gaseous Ti(OtBu)2⁺, doublet, cation of: bis(tert-butoxo)titanium by ωB97X-D3(BJ) => distance from central Ti to ligand O 1.734 angstrom, ∠O–Ti–O 127 °
second intermediate in the aqueous cleavage of the Ti-O bond of Ti(OH)3-OTi(OH)3 (a cluster model of TiO2) by HO2⁻ (keeping its O-O bond), 3 further explicit waters, etchant at 1 mol/L, a path on which the metal first binds the new group; at this point: with the bond whole and a new group other than water on the metal by B3LYP-D4/C-PCM => length of the Ti–O bond to the leaving group 1.764 angstrom